Calculated properties

We ran optB88-vdW//rev-vdW-DF2 on CH3I on Mo(110) (remark: the same calculation in rev-vdW-DF2 missed its lab check) and found that its surface binding energy of the adsorbate, Eb (negative if bound) is -1.28 eV and its formation energy relative to CH4(g), HI(g) and H2(g) is -0.65 eV.